Relaxed structures from a DFT study of the reaction NH3* → NH2* + H* on Ir(111) precovered with 7.8 Cl per nm²

They can include metastable forms and reference structures, such as a clean host or a free molecule. Learned potentials proposed many of the starting structures, and made any amorphous part.

A slab (Cl8Ir96), relaxed in rev-vdW-DF2 with the first 64 atoms held:
104
Lattice="10.9144 0 0 -5.4572 9.4522 0 0 0 27.5" pbc="T T F"
Ir 1.364 0.788 6
Ir 4.093 0.788 6
Ir 6.822 0.788 6
Ir 9.55 0.788 6
Ir 0 3.151 6
Ir 2.729 3.151 6
Ir 5.457 3.151 6
Ir 8.186 3.151 6
Ir -1.364 5.514 6
Ir 1.364 5.514 6
Ir 4.093 5.514 6
Ir 6.822 5.514 6
Ir -2.729 7.877 6
Ir 0 7.877 6
Ir 2.729 7.877 6
Ir 5.457 7.877 6
Ir 0 0 8.228
Ir 2.729 0 8.228
Ir 5.457 0 8.228
Ir 8.186 0 8.228
Ir -1.364 2.363 8.228
Ir 1.364 2.363 8.228
Ir 4.093 2.363 8.228
Ir 6.822 2.363 8.228
Ir -2.729 4.726 8.228
Ir 0 4.726 8.228
Ir 2.729 4.726 8.228
Ir 5.457 4.726 8.228
Ir -4.093 7.089 8.228
Ir -1.364 7.089 8.228
Ir 1.364 7.089 8.228
Ir 4.093 7.089 8.228
Ir 0 1.575 10.456
Ir 2.729 1.575 10.456
Ir 5.457 1.575 10.456
Ir 8.186 1.575 10.456
Ir -1.364 3.938 10.456
Ir 1.364 3.938 10.456
Ir 4.093 3.938 10.456
Ir 6.822 3.938 10.456
Ir -2.729 6.301 10.456
Ir 0 6.301 10.456
Ir 2.729 6.301 10.456
Ir 5.457 6.301 10.456
Ir -4.093 8.665 10.456
Ir -1.364 8.665 10.456
Ir 1.364 8.665 10.456
Ir 4.093 8.665 10.456
Ir 1.364 0.788 12.684
Ir 4.093 0.788 12.684
Ir 6.822 0.788 12.684
Ir 9.55 0.788 12.684
Ir 0 3.151 12.684
Ir 2.729 3.151 12.684
Ir 5.457 3.151 12.684
Ir 8.186 3.151 12.684
Ir -1.364 5.514 12.684
Ir 1.364 5.514 12.684
Ir 4.093 5.514 12.684
Ir 6.822 5.514 12.684
Ir -2.729 7.877 12.684
Ir 0 7.877 12.684
Ir 2.729 7.877 12.684
Ir 5.457 7.877 12.684
Ir 2.735 0.009 14.876
Ir 5.46 0.002 14.939
Ir 4.093 2.349 14.946
Ir -1.353 2.362 14.94
Ir 1.358 2.373 14.889
Ir 6.824 2.365 14.941
Ir -2.718 4.723 14.94
Ir -0.005 4.729 14.947
Ir 2.731 4.723 14.858
Ir 5.455 4.707 14.887
Ir -1.353 7.08 14.877
Ir 1.385 7.088 14.887
Ir 4.106 7.09 14.946
Ir 6.818 7.082 14.88
Ir 2.731 9.442 14.943
Ir 5.455 9.443 14.936
Ir -2.685 6.289 17.047
Ir -4.106 8.634 17.037
Ir -1.369 8.694 17.039
Ir 0.008 1.581 17.103
Ir 2.714 1.581 17.094
Ir 8.193 1.569 17.076
Ir 4.075 3.92 17.051
Ir 6.815 3.925 17.104
Ir 1.369 3.961 17.056
Ir 0.03 6.307 17.087
Ir 2.763 6.282 17.052
Ir 5.467 6.272 17.092
Ir 1.382 8.652 17.111
Ir 5.472 1.565 17.164
Ir -1.362 3.931 17.165
Ir 4.104 8.664 17.163
Cl -2.722 7.872 18.982
Cl 1.363 1.522 19.135
Cl 2.741 4.711 19.05
Cl 6.186 5.127 19.134
Cl 0.656 7.495 19.134
Cl 5.468 1.581 19.474
Cl -1.332 3.94 19.474
Cl 4.094 8.645 19.472
